Computed values

compound & space group & system & method & remark & ΔE_sub [eV] \\
\hline
CuPt-ordered In0.5Al0.5P & #160 & substitutional Sn impurity at the In site (Sn_In), substituted fraction x = 1/7 & PET-OMat-S (machine-learned potential) & - & 0.57 \\
Hf3ZrC2N2 & I4/mmm & S substituting for N, 1 in 8 & TPSS & doubtful: it includes the strain energy of another functional's geometry & 2.11 \\